DFT results

According to DFT-PBEsol, Pt3Ni3GeSi2 (space group I-4m2) (pressure: 6 GPa) has an average volume per atom of 14 A^3/atom.
At the MACE-MPA-0 (machine-learned potential) level, Ti2NiCd5 (space group I4/mmm) (remark: without LO-TO splitting) shows a highest-frequency Γ mode without LO–TO splitting of 189 1/cm.
According to rev-vdW-DF2, SnHfWS6 (space group P3m1) has an average volume per atom of 21 A^3/atom.
At the DFT-r2SCAN level, Ca2CdO2I2 (space group C2/m) shows an optical transition energy (median) of 6.904 eV.
At the DFT-r2SCAN level, YRu3AlSn (space group P63/mmc) shows a unit-cell edge length a of 5.582 angstrom, a cell parameter along the c axis of 8.073 angstrom, a volumetric mass density of 8.198 g/cm^3, a mean NN distance of 2.689 angstrom, a shortest Y nearest-neighbour distance of 3.223 angstrom and a largest Y–ligand distance in the first coordination shell of 3.444 angstrom.
According to r2SCAN+rVV10, HfMn2Ni9 (space group I4/mmm) (I4/mmm chemical order, 67% hetero-pairs) (remark: doubtful: it includes the strain energy of another functional's geometry) has an energy relative to the ordered P4/mmm structure of 14.46 meV per atom.
At the HSE06+D3(BJ) level, PCl5 (space group P4/nmm) (remark: doubtful: it includes the strain energy of another functional's geometry) shows a formation enthalpy of -0.7 eV atom⁻¹. In experiments on PCl5 (P4/n), the formation enthalpy is -106 kcal/mol (relative to white phosphorus).
According to rVV10, SbS (space group C2/m) has an average volume per atom of 28 A^3/atom.
At the DFT-HSE06 level, CrMoPAs3 (space group Cm) shows an average DOS within approximately ±0.2 eV of the Fermi level of 0.115 states/eV per atom.
According to r2SCAN+rVV10, C10H10Br2N2Pd (space group C2/m) (-3% (100) biaxial strain) has a unit-cell edge length a of 7.800 angstrom, a cell parameter along the b axis of 14.17 angstrom, a cell parameter along the c axis of 5.288 angstrom, a volumetric mass density of 2.431 g/cm^3, a mean NN distance of 1.252 angstrom and a shortest H nearest-neighbour distance of 1.082 angstrom.
At the DFT-PBEsol level, CsRbNaYCl6 (space group F-43m) shows an average volume per atom of 30 A^3/atom.
According to PBEsol+DMFT, Y2Mn3CoPb4 (space group P-4m2) (remark: not the ground state) has a highest long-lived on-site d-electron moment in the paramagnetic (PM) phase of 3.729 Bohr magnetons and a maximum equal-time d-shell moment of 3.833 Bohr magnetons.
At the MACE-MPA-0 (machine-learned potential) level, Zr2Rh2GaAl (space group P-6m2) shows a formation enthalpy of -0.8 eV atom⁻¹.
According to DFT-r2SCAN, Pd8Tl (space group I4/mmm) (same cell size and shape as Pd8Al) has a mean NN distance of 2.716 angstrom and a Tl-site bond length averaged over the 12 nearest neighbours of 2.775 angstrom.
According to DFT (LDA), TaPtS4 (space group P2/m) (same cell size and shape as TaPtSe4) has an average DOS within approximately ±0.2 eV of the Fermi level of 0.520 states/eV per atom.
According to rev-vdW-DF2, ZnGa2SiO6 (space group P-6m2) has a formation enthalpy of -1.9 eV atom⁻¹.
According to TM, C26H18N4Ni (space group Cmc21) (at 6 GPa) has a computed E_g^dir of 1.102 eV.
According to TASK, VF4 (space group P21/c) (ferromagnetic (001) planes stacked antiferromagnetically) has a largest local magnetic moment (spin contribution) of 1.059 Bohr magnetons.
At the SCAN level, FeGa2Al6 (space group P-62m) shows an average DOS within approximately ±0.2 eV of the Fermi level of 0.293 states/eV per atom, a spin polarization near E_F of 2.40 % and a largest local magnetic moment (spin contribution) of 0.913 Bohr magnetons.
According to DFT-PBEsol, Cd2Mg3S3Se2 (space group Imm2) has an average volume per atom of 25 A^3/atom.
At the DFT-PBEsol level, MgPb2ZnS4 (space group I-4) (pressure: 1 GPa) (remark: doubtful) shows a CBM effective mass of 0.47 m_e.
At the DFT-PBEsol level, InMn2Rh3 (space group P4/mmm) (+0.8% uniaxial deformation along [001]) shows an average DOS within approximately ±0.2 eV of the Fermi level of 0.624 states/eV per atom, a spin polarization near E_F of 76.30 %, a largest local magnetic moment (spin contribution) of 3.421 Bohr magnetons, an E_MAE (easy axis > 0) of 0.097 meV per atom, an E_MCA/V (easy axis positive) of 1.079 MJ/m³ and a local orbital moment on the most magnetic species of 0.028 Bohr magnetons.
At the DFT (LDA) level, Sb2SO5 (space group Cm) (at 5 GPa) shows a computed E_g^dir of 2.917 eV.
At the PET-MAD-S 1.6 (machine-learned potential) level, YAg2Al2 (space group I4/mmm) (remark: without LO-TO splitting) shows a highest-frequency Γ mode without LO–TO splitting of 293 1/cm.
At the DFT-HSE06 level, MgY2Zn2Cd2 (space group P-1) (P-1 chemical order, 29% hetero-pairs) shows a computed bandgap of 0.0 eV.
At the HLE17 level, cubic In2Ge2O7 (+2.4% uniaxial deformation along [110]) shows a computed bandgap of 1.9 eV. In the lab, unstrained In2Ge2O7 (C2/m) shows a band gap of 4.43 eV.
At the PBEsol+SOC level, TiNbRu3Al3 (space group Pmm2) shows an average DOS within approximately ±0.2 eV of the Fermi level of 0.730 states/eV per atom.
At the r2SCAN+D3(BJ) level, SnSeS (space group P3m1) shows a formation enthalpy of -0.5 eV atom⁻¹.
At the DFT-r2SCAN level, La6WO12 (space group R-3) shows a computed E_g^dir of 3.568 eV.
At the DFT-PBEsol level, AuInSSe (space group P4mm) shows an average DOS within approximately ±0.2 eV of the Fermi level of 0.227 states/eV per atom.
According to DFT-r2SCAN, Mn8Ru3Pd (space group P4/mmm) (remark: doubtful: it relaxed to a cell whose proportions differ from the given one's by over 8%) has a total magnetic moment per atom of 2.3 μB/atom.
At the evGW@r2SCAN level, Mg2Cd4Se2S3Te (space group Cm) (+5.4% [100]/[010] shear strain) shows a computed E_g^dir of 2.387 eV.